According to HSE06, the (101) facet of titanium iridium germanide Ti₂IrGe₂ (P4/mnc, no. 128) (9.6 Å thin film) (remark: doubtful: it includes the strain energy of another functional's geometry) has a surface energy per unit area of 1.4 J/m^2.